Simulation summary

Crystal & Symmetry & Functional & D(E) averaged from about 0.4 eV below to about 0.4 eV above E$_{F}$ [states/eV per atom] \\
\hline
C3 La2 & I$\bar{4}$3d & PBEsol & 0.528 \\